Formula	Case	Theory	Remark	Electron affinity (EA) [eV]
Hf₄P₂Se₃OCl₂	two-dimensional (2D) nanosheet	GGA-PBE	doubtful	4.84
MgCdCl₄	two-dimensional (2D) nanosheet, +2% in-plane uniaxial strain perpendicular to the shortest lattice vector, other dimensions fixed	GGA-PBEsol	-	3.65
LiScCl4	sheet	HSE	-	4.16
In4Te2SeS	sheet, -0.75% uniaxial strain along a shortest lattice vector	HSE06@PBE	doubtful	4.06
WMo₂Re₂S₁₀	two-dimensional (2D) nanosheet, in-plane εxx = εyy = +2.4%	GGA-PBE	-	4.42
ZrSnS₄	two-dimensional (2D) nanosheet, uniaxially strained in-plane by +1.6%, normal to a shortest lattice vector	GGA-PBEsol	-	6.33
W2MoS4Se2	sheet, +2% biaxial strain in its plane	RPBE	doubtful	4.27
SnSSe	two-dimensional (2D) nanosheet	GGA-PBEsol	doubtful	5.76
GeSb₂SeTe₃	two-dimensional (2D) nanosheet, in-plane εxx = εyy = +2.4%	PW91	doubtful	5.15
Zn₂NCl	two-dimensional (2D) nanosheet	GGA-PBE	doubtful	3.56
Pb₂SSe	two-dimensional (2D) nanosheet	optB88-vdW	doubtful	3.20
molybdenum(IV) telluride	two-dimensional (2D) nanosheet, in-plane εxx = εyy = +0.5%	GGA-PBE	-	3.85